crystal  case  theory  mass density [g/cm^3]  effective IR-active phonon frequency for E ⊥ c [cm-1]  effective polar optical phonon frequency parallel to the c axis [cm-1]
w-GaN:Yb with Yb at 16.7% of cation sites  stress-free, one quasi-random Ga40Yb8N48 cell  r2SCAN+rVV10  6.916  528  478